Simulation summary

- Zr2MoIn (P4/mmm): DFT-r2SCAN volume 20 Å³/atom
- Tb4Se5 (#87): r2SCAN+rVV10 volume 26 Å³/atom
- Ti4AgIn (#65): DFT-r2SCAN volume 18 Å³/atom
- Y2CS (#166): DFT-r2SCAN volume 19 Å³/atom